We ran PET-MAD-S 1.6 (machine-learned potential) on Ti2VWN2 [P4mm] and found that its formation energy is -0.60 eV/atom.